First-principles data

Formula  Symmetry  Case  Method  Remark  Result
Sr$_3$Ni$_7$N$_4$  Immm  -  DFT-r2SCAN  -  bulk elastic modulus 108 GPa
Ba$_3$ZnON$_2$  P4/mmm  -  DFT-HSE06  -  theoretical E$_g$^dir 1.25 eV
ordered GeTe$_{0.5}$S$_{0.5}$  P2$_1$/m  -  DFT-HSE06  -  theoretical band gap 0.86 eV
Li$_4$CuAgGe$_2$  I$\bar{4}$2d  -  r2SCAN+rVV10  -  volume 13.8 Å3/atom
ErYAl  Pnma  -  DFT-r2SCAN  -  mass density 6.03 g/cc; decomposition energy (negative if stable) 0 meV atom⁻¹; Fermi-level density of states 0.76 per eV per atom
YGaN$_2$  Pna2$_1$  -  a search for surface states (r2SCAN)  may differ on a face or cut of like energy  theoretical band gap narrowing due to unoccupied surface states 0.22 eV; theoretical intrusion of filled surface bands into the bulk gap 0.16 eV; theoretical part of the energy gap E$_g$ taken up by surface states 0.38 eV
Sc$_2$AlB$_2$  Cmmm  -  DFT-r2SCAN  -  theoretical band gap 0.00 eV
Y$_5$Pd$_2$Te$_2$  Cmcm  -  DFT-r2SCAN  -  heat of formation -1.08 eV/atom
Cu2Ga2Te3Se  C2  -  the study of doping limits (r2SCAN, against HSE06's band edges)  -  n-type doping limit below the conduction band minimum 0.55 eV; E$_{pin}$(p-type) − E$_{VBM}$ -0.31 eV; max(n-type doping limit below CBM, p-type doping limit above VBM) 0.55 eV
Cs$_{24}$Cr$_7$WO$_{28}$  P1  -  DFT-HSE06  the magnetic order is undecided  max. atomic moment 1.49 μB; magnetisation μ$_{0M}$ 0.02 T; energy gain of the FM state over the most stable alternative spin configuration -28 meV per magnetic atom
Ba$_5$Ru$_2$O$_{10}$  P6$_3$/mmc  -  DFT-r2SCAN  -  net magnetization 0.00 μB/atom
Ti$_3$V$_3$Ge$_5$  C2/m  (1 0 0) facet  RPBE  on (100), next to Ti  RPBE activation energy for H$_2$O* dissociation 0.56 eV; transition-state energy E$_{TS}$ for dissociative adsorption of H$_2$O with the RPBE functional -0.452 eV
α-P$_4$S$_3$  Pnma  -  an optimally tuned hybrid (PBE-based)  -  theoretical energy difference ΔE$_g$ between the smallest direct and fundamental band gaps using the optimally tuned (OT) hybrid 0.01 eV; tuned percentage of short-range HF exchange 31.1 %; spread of the Wannier function used for tuning 4.39 Å²
Sc$_3$Co  Cmcm  (0 0 1) facet, no spin  DFT-r2SCAN  -  E$_{vac}$ − E$_F$ 3.01 eV
KMg$_4$Al$_9$Si$_9$O$_{36}$  P1  -  DFT-r2SCAN  -  heat of formation -3.12 eV/atom
Gd5Y3O12  I212121  -  r2SCAN+rVV10  the magnetic order is undecided  max. atomic moment 6.85 μB; magnetisation μ$_{0M}$ 0.27 T; energy gain of the FM state over the most stable alternative spin configuration -4 meV per magnetic atom
ordered LaI$_{0.5}$Cl$_{2.5}$  Cm  -  r2SCAN+rVV10  -  theoretical band gap 3.87 eV
Hf$_3$S  Cmcm  -  DFT-r2SCAN  -  heat of formation -0.79 eV/atom
Ca$_7$Pt$_{24}$GeO$_{48}$  Cmm2  -  DFT-HSE06  -  mass density 10.28 g/cc; decomposition energy (negative if stable) 35 meV atom⁻¹
Ba$_5$Cr$_5$O$_{14}$  P$\bar{3}$m1  (01$\bar{1}$2) facet  DFT-r2SCAN  -  E$_{vac}$ − E$_F$ 3.67 eV
HfZr  P-6m2  -  DFT-r2SCAN  -  volume 22.9 Å3/atom
Ca2LaFe2GaO8  Pmc21  -  DFT-HSE06  -  net magnetization 0.00 μB/atom
SrCaLaBiO6  Pc  (010) surface  DFT-r2SCAN  -  surface energy γ 1.07 J m⁻²
TiTa2Fe8Al  R3m  -  DFT-r2SCAN  -  average energy of a set of vacancies 2.26 eV
YMg$_2$Ga$_4$  Immm  -  DFT-r2SCAN  -  volume 20.4 Å3/atom
Ba$_3$Nb$_4$O$_{12}$  Im$\bar{3}$m  neutral O vacancy (VO), O-rich  DFT-r2SCAN  -  E$_{form}$ 6.37 eV
KPN2  I-42d  -  DFT-HSE06  -  theoretical E$_g$^dir 5.28 eV
Cr$_5$N$_6$  P6$_3$/mcm  -  DFT-r2SCAN  -  bulk elastic modulus 254 GPa
ScTi$_2$N$_2$  P$\bar{3}$m1  -  DFT-r2SCAN  -  mass density 4.64 g/cc; E$_{coh}$ 6.23 eV/atom; Fermi-level density of states 0.534 per eV per atom
KZr5Te10  P-1  (01-1) surface  DFT (LDA)  -  E$_{vac}$ − E$_F$ 3.45 eV
arsenopyrite-type RuSbS  -  -  DFT-HSE06  -  theoretical E$_g$^dir 1.72 eV; theoretical band gap with SOC 1.49 eV
LuVO4  Cmcm  (021) surface  DFT-r2SCAN  -  surface energy γ 0.85 J m⁻²